Within r2SCAN, substitutional P on the O site (site 1 of 4) in monoclinic La2 Nb1 O8 Ta1 (space group P2, monoclinic) (dopant: P, 6.25%) is found to have a net spin moment of the cell of 1 μB and a largest spin moment on one atom of 0.341 μB.
Within r2SCAN+D3(BJ)-ATM, substitutional Al on the Zn site in orthorhombic Mg2 O4 Sn1 Zn1 (space group Pmm2, orthorhombic) (1-in-4 replacement) (remark: doubtful) is found to have a net spin moment of the cell of 0.259 μB and a largest spin moment on one atom of 0.017 μB.
A neutral Li antisite on the Hg site in tetragonal Br4 Hg1 Li2 (space group I-42m, tetragonal) (supercell size: 35 atoms) was studied in r2SCAN, where its net spin moment of the cell equals 1 μB and its largest spin moment on one atom equals 0.134 μB.
Within r2SCAN+D3(BJ), V substituting for Cu in stannite Cu2CdSnSe4 (space group I-42m) (1 in 8) (remark: doubtful: the moment doesn't fit the electron count, so bands are partly filled on this k-mesh) is found to have a net spin moment of the cell of 3.482 μB and a largest spin moment on one atom of 2.509 μB.
monoclinic Ag4 F13 Ga2 Mg2 O1 (space group Pm, monoclinic) (middle impurity pair) was studied in r2SCAN+rVV10, where its net spin moment of the cell equals 2 μB, its largest spin moment on one atom equals 0.437 μB and its interaction energy of the pair (negative for attraction) equals -0.082 eV.
Substitutional C on the N site (site 2 of 3) in rhombohedral Al5 Ga1 N5 P1 (space group R3, rhombohedral) (1-in-10 replacement) was studied in r2SCAN, where its net spin moment of the cell equals 0.997 μB and its largest spin moment on one atom equals 0.220 μB.
A neutral Zn vacancy (site 2 of 2) in rhombohedral O6 Sb1 Sc1 Zn2 (space group R3, rhombohedral) (supercell size: 40 atoms) was studied in PBEsol, where its net spin moment of the cell equals 2 μB and its largest spin moment on one atom equals 0.166 μB.
Within PBEsol, a neutral Mo vacancy (next to 1 S, 2 Se and 3 Te) in a sheet of Mo2 S1 Se1 Te2 (supercell size: 36 atoms) (remark: doubtful: the moment doesn't fit the electron count, so bands are partly filled on this k-mesh) is found to have a net spin moment of the cell of 1 μB and a largest spin moment on one atom of 0.170 μB.